(001) slab in vacuum with 6 cation layers cleaved from bulk θ-Al2O3 (space group C2/m), 3 H2O adsorbed per side per 34 Å², (2×1) surface unit cell, indices of the 11.8 × 2.9 × 5.6 Å bulk cell by r2SCAN+rVV10 (remark: not checked against measurements) => energy relative to the bulk α (corundum, R-3c) phase and free H2O at 0 K -6.6 meV per cation, energy of the crystal that it was cut from relative to the bulk α (corundum, R-3c) phase 76.9 meV per cation